crystal  space group  case  method  remark  result
IrCo₂Ni  -  (112̄0) surface slab, about 8 Å thick  r²SCAN  -  vacuum work function 4.5 eV
Au₈Ga₃Sn₂(100)  #12  13.4 Å film  PBEsol  -  surface energy 0.8 J/m2
MgAu₃Zn₄(010)  #12  5.5 Å film  BEEF-vdW  -  theoretical E_gap 0.0 eV
PdNiGa  #129  Ag_Pd, 1 in 8  AM05  doubtful: it includes the strain energy of another functional's geometry  energy of substitution 0.8 eV